Simulation summary

Compound; Symmetry; Functional; Optical dielectric constant calculated with r2SCAN
LaRb3I6; R3; r²SCAN; 2.84
In2Po2Te; Imm2; r²SCAN; 12.26
ThBiO3F; P4/nmm; r²SCAN; 4.66
alpha-lithium aluminate; -; r²SCAN; 2.91